Simulation summary

Task: estimate the vdW-DF2 result for intermetallic HfZr3Co4Zn4 (Cm).
Answer: density of electronic states g(E) within roughly 0.4 eV on either side of the Fermi level 0.625 states/eV per atom

Q: What does r²SCAN give for H_N in WC-type TaN (25% H-doped)?
A: The density of electronic states g(E) within roughly 0.4 eV on either side of the Fermi level is 0.307 states/eV per atom.

Q: What does rVV10 give for S_Br (site 1 of 3) in ZrIBr2 (Amm2) (1 of 16 replaced)?
A: The density of electronic states g(E) within roughly 0.4 eV on either side of the Fermi level is 0.422 states/eV per atom.

Task: estimate the HSEsol result for B_Ga^0 (3-fold site) in GaB3N2P2 (Cm) (32-atom supercell).
Answer: density of electronic states g(E) within roughly 0.4 eV on either side of the Fermi level 0.099 states/eV per atom

Task: estimate the PBEsol result for V_Ta^0 (site 1 of 2) in Ta3W2N5 (tantalum tungsten nitride) (P-6m2) (40-atom supercell).
Answer: density of electronic states g(E) within roughly 0.4 eV on either side of the Fermi level 0.334 states/eV per atom

Task: estimate the optB88-vdW result for a neutral Mo vacancy (site 6 of 6) in TiNbMo14 (Cmmm) (32-atom cell).
Answer: density of electronic states g(E) within roughly 0.4 eV on either side of the Fermi level 0.663 states/eV per atom

Task: estimate the PBEsol result for CeNiAlSi3 (cerium nickel aluminum silicide) (Cmcm) (remark: doubtful: the average over energy may be far from the value at the Fermi level itself, and can even change the other way).
Answer: density of electronic states g(E) within roughly 0.4 eV on either side of the Fermi level 0.862 states/eV per atom

Task: estimate the r²SCAN result for Ir_B^0 in Ir3B2 (iridium boride) (Fdd2) (30-atom supercell).
Answer: density of electronic states g(E) within roughly 0.4 eV on either side of the Fermi level 0.521 states/eV per atom

Task: estimate the LDA result for Al3Ga5N6P2 (Cm).
Answer: density of electronic states g(E) within roughly 0.4 eV on either side of the Fermi level 0.036 states/eV per atom

Task: estimate the HSEsol result for a neutral Cu vacancy (site 3 of 3) in Sr2Cu4AsSb3 (P-4m2) (30-atom cell).
Answer: density of electronic states g(E) within roughly 0.4 eV on either side of the Fermi level 0.285 states/eV per atom

Q: What does r2SCAN+rVV10 give for a neutral Si-on-Pd antisite (next to 4 Ge, 4 Ni, 4 Pd and 1 Si) in Pd2Ni2GeSi (P4mm) (24-atom cell)?
A: The density of electronic states g(E) within roughly 0.4 eV on either side of the Fermi level is 0.336 states/eV per atom.

Task: estimate the LDA result for Pd_S^0 in PdPS (P213) (24-atom supercell).
Answer: density of electronic states g(E) within roughly 0.4 eV on either side of the Fermi level 0.447 states/eV per atom

Task: estimate the PBEsol result for C_N in BaCo2N2 (barium cobalt nitride) (I4/mcm) (1 of 12 replaced).
Answer: density of electronic states g(E) within roughly 0.4 eV on either side of the Fermi level 0.341 states/eV per atom

Q: What does PBEsol give for F substituting for O in La5B2N4O2 (P-1) (1 in 4)?
A: The density of electronic states g(E) within roughly 0.4 eV on either side of the Fermi level is 0.264 states/eV per atom.

Q: What does r²SCAN give for PdCu4 (C2/m)?
A: The density of electronic states g(E) within roughly 0.4 eV on either side of the Fermi level is 0.306 states/eV per atom.

Task: estimate the r²SCAN result for intermetallic YZrIr (P31m).
Answer: density of electronic states g(E) within roughly 0.4 eV on either side of the Fermi level 0.880 states/eV per atom